Computed values

B1WC gives LaAlPAs [Cm] a computed E$_{gap}$ of 0.7 eV. mTASK predicts that La2Ag3AlSn4 [P-4m2] has a near-Fermi-level density of states (DOS, window half-width ≈ 0.2 eV) of 0.154 states/eV per atom.